DFT results

Y3Se3S (space group I4_132) / r2SCAN / contrast of the reflectance between polarisations at 633 nm: 0 points / mean ε2 of the transitions between bands from 800 to 2500 nm: 5.0 / mean absorption of a small sphere in water from 700 to 1350 nm: 18.4 μm² per μm³ / mean absorption of a small sphere in water from 400 to 700 nm: 4.1 μm² per μm³
intermetallic Li8In3 (space group R-3m) / r²SCAN+rVV10 / contrast of the reflectance between polarisations at 633 nm: 2 points / mean ε2 of the transitions between bands from 800 to 2500 nm: 21.1 / mean absorption of a small sphere in water from 700 to 1350 nm: 2.3 μm² per μm³ / mean absorption of a small sphere in water from 400 to 700 nm: 36.7 μm² per μm³